Calculated properties

Calculations on a 5-layer stack of WSe2 in AbA BaB AcA CaC AcA stacking (sites lettered from the bottom, anions in capitals) with HSE06 on r²SCAN+rVV10 geometries (remark: not checked against measurements) yield a conduction band edge at a fraction 0.53 of the path from Γ to K with respect to the vacuum level above the slab of -3.639 eV, a projected weight of the lowest-energy conduction band state on layer 1 from the bottom of 14 %, a projected weight of the lowest-energy conduction band state on layer 2 from the bottom of 30 %, a projected weight of the lowest-energy conduction band state on layer 3 from the bottom of 28 %, a projected weight of the lowest-energy conduction band state on layer 4 from the bottom of 21 % and a projected weight of the lowest-energy conduction band state on layer 5 from the bottom of 7 %.

Calculations on a 5-layer stack of BN in Ab Ca Bc Ab Ba stacking (stacking listed bottom to top, anions in uppercase) with rev-vdW-DF2 with spin-orbit coupling (remark: not checked against measurements) yield a conduction band edge at M with respect to the vacuum level above the slab of -2.021 eV, a projected weight of the lowest-energy conduction band state on layer 1 from the bottom of 34 %, a projected weight of the lowest-energy conduction band state on layer 2 from the bottom of 40 %, a projected weight of the lowest-energy conduction band state on layer 3 from the bottom of 20 %, a projected weight of the lowest-energy conduction band state on layer 4 from the bottom of 6 % and a projected weight of the lowest-energy conduction band state on layer 5 from the bottom of 1 %.

Calculations on a 5-layer stack of MoS2 in AbA CaC AbA CaC AcA stacking (sites lettered from the bottom, anions in capitals) with rev-vdW-DF2 with spin-orbit coupling (remark: not checked against measurements) yield a conduction band edge at a fraction 0.53 of the path from Γ to K with respect to the vacuum level above the slab of -4.578 eV, a projected weight of the lowest-energy conduction band state on layer 1 from the bottom of 6 %, a projected weight of the lowest-energy conduction band state on layer 2 from the bottom of 23 %, a projected weight of the lowest-energy conduction band state on layer 3 from the bottom of 24 %, a projected weight of the lowest-energy conduction band state on layer 4 from the bottom of 33 % and a projected weight of the lowest-energy conduction band state on layer 5 from the bottom of 13 %.

With r²SCAN+rVV10, we obtain for 5-layer WS2 with AbA BcB AbA CaC AcA stacking (stacking listed bottom to top, anions in uppercase) (remark: not checked against measurements) a conduction band edge at a fraction 0.53 of the path from Γ to K with respect to the vacuum level above the slab of -4.035 eV, a projected weight of the lowest-energy conduction band state on layer 1 from the bottom of 2 %, a projected weight of the lowest-energy conduction band state on layer 2 from the bottom of 8 %, a projected weight of the lowest-energy conduction band state on layer 3 from the bottom of 23 %, a projected weight of the lowest-energy conduction band state on layer 4 from the bottom of 43 % and a projected weight of the lowest-energy conduction band state on layer 5 from the bottom of 24 %.